Simulation summary

At the rev-vdW-DF2 level, Pt(CH3)2(CO)2 adsorbed on Pt(111) shows a ΔE_ZPE upon adsorption of 0.02 eV, a Bader charge on the adsorbate (net) of 0.08 e, a ΔΦ (after minus before adsorption) at one adsorbate per 1.29 nm² of -0.21 eV and a largest harmonic frequency of the adsorbed species of 3084 cm^-1.

At the rev-vdW-DF2 level, Al(CH2CHCH2)(CH3CH(CH2)CH3)2(ads) on Al-terminated NiAl(100) shows a ΔE_ZPE upon adsorption of -0.11 eV, a ΔΦ (after minus before adsorption) at one adsorbate per 1.49 nm² of -0.33 eV and a largest harmonic frequency of the adsorbed species of 2993 cm^-1.

At the rev-vdW-DF2 level, SiH3Br adsorbed on the Si-terminated HfSi(210) surface (b < c < a) (remark: some starts fell apart, so it may be short-lived) shows a ΔE_ZPE upon adsorption of -0.01 eV, a Bader charge on the adsorbate (net) of -0.82 e, a ΔΦ (after minus before adsorption) at one adsorbate per 1.07 nm² of 0.22 eV and a largest harmonic frequency of the adsorbed species of 2162 cm^-1.

At the rev-vdW-DF2 level, CH3CH2CH2CH3 adsorbed on Al/Cu-terminated η2-CuAl(001) (axes b < c < a) shows a ΔE_ZPE upon adsorption of -0.01 eV, a Bader charge on the adsorbate (net) of -0.09 e, a ΔΦ (after minus before adsorption) at one adsorbate per 1.23 nm² of -0.21 eV and a largest harmonic frequency of the adsorbed species of 3003 cm^-1.